Q: What does HSE06 (relaxed in HSE06) give for N on O's site in amorphous InGaZnO4 (cooled at 3 K/ps) (at an O site originally bonded to Ga at 1.88 Å, Zn at 2.02 Å, Zn at 2.10 Å, In at 2.29 Å) (remark: a learned potential made the glass; not checked against measurements, and a related check on crystals missed; one site in one model; includes a lasting rearrangement of the glass)?
A: The (+/0) donor level below the conduction band is 0.24 eV, the (+/−) transition level above the valence band is 2.11 eV and the (+/0) donor level above the valence band is 2.42 eV.